{"formula": "bare Ru(0001) slab", "case": "surface Ru atom (bonded to 9 Ru, and to O of the adsorbate; 0.1 Å above the adsorbate-free surface's top heavy atom) beside intact adsorbed N2O, coverage 0.99 per nm²", "xc": "r2SCAN+rVV10", "remark": "at best metastable, as a reacted form is lower", "shortest bond length Ru-Ru [Å]": 2.63, "longest bond length Ru-Ru [Å]": 2.74, "bond length Ru-O (to the adsorbate) [Å]": 2.06}